Simulation summary

Calculations on amorphous NiSi2 (melt-quenched) with r2SCAN on PBEsol geometries (remark: a learned potential made the glass) yield an approximate Ni share of the PDOS at EF of 67 % and an approximate Si share of the PDOS at EF of 33 %. Calculations on the reaction CHC* → CH* + C* on Co(0001) with harmonic transition-state theory on RPBE//rev-vdW-DF2 yield a log10 of the forward rate constant in s⁻¹ at 200 °C of -2.4, a log10 of the forward rate constant in s⁻¹ at 300 °C of 0.3, a log10 of the forward rate constant in s⁻¹ at 400 °C of 2.2 and a common logarithm of the rate constant of the back reaction in s⁻¹ per site, at 300 °C and unit coverages of 6.0. Calculations on a Zn atom (bonded to 4 O; 2.53 Å from the defect) at interstitial H (charge -1; as a hydroxyl; nearest metals Zn at 2.5 Å, Ga at 2.8 Å, In at 2.8 Å, In at 3.0 Å and In at 3.0 Å) in non-crystalline In–Ga–Zn oxide with [In]:[Ga]:[Zn] = 2:1:1 with DFT-r2SCAN (remark: not checked against measurements; a learned potential made the glass; it may ionize in a larger cell; metals trap two of the electrons, and in HSE06 such forms are almost never as stable as charge +1; without the cell's charged background, about 0.2 eV higher per unit of positive charge; with the core hole its sign may differ) yield an initial-state ΔBE(Zn 1s) vs. the Zn mean in the defect-free film of 0.22 eV and a Zn 1s BE shift (initial state only, same atom, defective minus pristine) of 0.01 eV. Calculations on Cr on Ga's site in GaAl7N8 in Cm (an ordered alloy) with DD-RSH-CAM yield a closest chromium–nitrogen distance, charge state +1 of 1.85 Å, a Cr dopant offset from the lattice site at q = +1 of 0.03 Å, a closest chromium–nitrogen distance, charge state 0 of 1.95 Å, a Cr dopant offset from the lattice site at q = 0 of 0.06 Å, a closest chromium–nitrogen distance, charge state -1 of 2.04 Å and a Cr dopant offset from the lattice site at q = -1 of 0.01 Å. Calculations on CH adspecies on the Al termination of Al3Ta(110) with RPBE//rev-vdW-DF2 (remark: the same calculation in rev-vdW-DF2 missed its lab check) yield a formation energy (reference species: CH4(g), H2(g)) of 1.81 eV. Calculations on the aqueous oxidation of the Ge-Ge bond of GeH3-GeH3 (a cluster model of germanium) by H2O2 (one-step oxidation, [etchant] = 1 M, 3 extra explicit H2O) with LC-ωPBE-D3(BJ)/SMD//B3LYP-D4 (remark: this method missed its lab check) yield a free energy of the pre-reaction complex with respect to the isolated reactants at 25 °C of 28.6 kJ mol⁻¹, a Gibbs energy of the transition state relative to the separated reactants (2 Ge-O bonds form, Ge-Ge breaks, O-O breaks and 4 H transfers, 25 °C) of 213.0 kJ/mol and a free energy of the product complex with respect to the isolated reactants at 25 °C of -328.1 kJ mol⁻¹. Calculations on the aqueous equilibrium [Ni(H2O)6]²⁺ + C6H8N3O2⁻ ⇌ [Ni(C6H8N3O2)(H2O)3]⁺ + 3 H2O (ligand, in any protonation state: L-histidinate) with LC-ωPBE-D3(BJ)/SMD//B3LYP-D4 with no outer waters (remark: the same calculation in ωB97M-V/SMD missed its lab check; the method's mean absolute error on like measurements is 8.8 log units) yield a base-10 logarithm of the binding constant K at 25 °C of 25.5. With r2SCAN+rVV10, we obtain for a freestanding Al2O3 thin film with (010) surfaces and 3 cation layers derived from the bulk θ structure (C2/m) (Miller indices referred to a 11.8 × 2.9 × 5.6 Å cell, clean surface) (remark: not checked against measurements; the film left that phase as it relaxed, and what it became depends on the search) a surface excess energy per unit area relative to the parent crystal, averaged over both sides of 1.559 J/m², an energy relative to the bulk α (corundum, R-3c) phase of 1116.2 meV per cation and an absolute vacuum-level difference between the two surfaces of 0.00 eV.